DFT results

[LDA (VWN)] cubic BiI (F-43m) (remark: doubtful: it includes the strain energy of another functional's geometry): energy relative to the C2/m (form 1) phase = 886.6 meV atom⁻¹